First-principles data

- β-Si3N4(0001) with 6.0 NH2 and 6.0 NH per nm², C atom (in C10H14IrO4; bonded to H and 2 C; one of 2 alike) of the adsorbed product of the step N-H* + Ir(acac)3 → N-Ir(acac)2* + Hacac, coverage 0.67 per nm²: PBEsol ΔSCF on r²SCAN+rVV10 geometries (remark: its lab check passed, but had no case like this; the product may have lower forms; less sure, as electrons probably drifted into a level that the hole pulls down) C 1s BE (vs. E_vac of the adsorbate-free surface, one-point calibration to experiment) 288.51 eV
- fluorine-passivated Si(100)-2×1 surface with a single F on every dimer atom, C atom (in C7H5CoO2; bonded to O and Co, and to Si of the surface) of reacted CoCp(CO)2 (inserted into a surface Si-Si bond), coverage 0.85 per nm²: HSE06 ΔSCF on r²SCAN+rVV10 geometries (remark: its lab check passed, but had no case like this; other products may be lower) C 1s BE (vs. E_vac of the adsorbate-free surface, one-point calibration to experiment) 290.78 eV